Simulation summary

With hybrid DFT (HSE06), we obtain for a freestanding sheet of InSbTe₂ (P2₁/m) (layer count 1) a theoretical band-gap energy of 0.0 eV.
Calculations on Y₄BS₃ (Cmmm) with DFT-PBEsol yield a ΔE_f of -1.7 eV atom⁻¹.
With r2SCAN0, we obtain for MnAgNaTe₂ (P3m1) (remark: not the ground state) a theoretical largest eigenvalue gap in the neighborhood of the Fermi level of 2.366 eV, a theoretical energy gap between occupied and unoccupied states of 2.366 eV and a highest spin magnetic moment among all atomic sites of 4.701 Bohr magnetons.
With DFT (LDA), we obtain for the (100) surface of Ir₃FeRu (C2/m) (9.7 Å thick film) (remark: doubtful: it includes the strain energy of another functional's geometry) a γ_surf of 3.8 J m-2.
With DFT-PBEsol, we obtain for Mn₅B₂Ge (Fmmm) an electronic density of states near the Fermi level (within about 0.4 eV) of 0.862 states/eV per atom, a degree of spin polarisation around E_F of 17.70 % and a highest spin magnetic moment among all atomic sites of 1.591 Bohr magnetons.
With PET-OMat-S (machine-learned potential), we obtain for In₃MnBa (Pm3̄m) a mean atomic volume of 27 Å³ per atom.
With DFT-PBEsol, we obtain for a slab cut parallel to the (010) plane of CuAu₅ (~8 Å slab cut parallel to {11-20} of the hexagonal parent structure, with Pd occupying the outermost Au sites) an electronic density of states near the Fermi level (within about 0.2 eV) of 0.438 states/eV per atom.
Calculations on substitutional Zn on the vanadium site (Zn(V)) in A15 PdV₃ (x_Zn = 4.17%) with MVS yield an electronic density of states near the Fermi level (within about 0.4 eV) of 1.141 states/eV per atom.
With TM, we obtain for the (0001) surface of Pd₃Hf (R3̄m) (11.5 Å thick film) an electronic density of states near the Fermi level (within about 0.2 eV) of 0.257 states/eV per atom.
Calculations on substitutional Al on the Si site (Al(Si)) (site 4 of 4) in TiSi₄C₅ (Cm) (1 out of 12) with DFT-PBEsol yield a substitution energy E_sub of 1.7 eV.
Calculations on a neutral Mg vacancy (V(Mg)) (site 2 of 2) in TiMg₇H₁₆ (Fm3̄m) (24 atoms per supercell) with rMS-RPBEl yield an electronic density of states near the Fermi level (within about 0.4 eV) of 0.117 states/eV per atom, a M_tot per cell of 0.780 Bohr magnetons and a highest spin magnetic moment among all atomic sites of 0.592 Bohr magnetons.
With DFT (r2SCAN), we obtain for substitutional O on the N site (O(N)) (site 8 of 8) in Ga₄In₃ScN₈ (Pm) (1 out of 16) a substitution energy E_sub of -1.5 eV.
Calculations on substitutional Pb on the Sn site (Pb(Sn)) in Sn₂Pd₉Pt (P4/mmm) (1 out of 8) with MS1 (remark: doubtful: it includes the strain energy of another functional's geometry) yield a substitution energy E_sub of 1.2 eV.
Calculations on the (110) surface of MgNi2Sb (Fm-3m) (10.8 Å film) with TM yield a theoretical band-gap energy of 0.0 eV.
Calculations on 4H-carborundum with hybrid DFT (HSE06) yield a theoretical E_g (direct) of 4.437 eV. When SiC (cubic, F-43m) is measured, the smallest direct gap is 6.0 eV (300 K).
Calculations on Al₃GaLa (I4mm) with DFT (r2SCAN) yield a mean atomic volume of 21 Å³ per atom.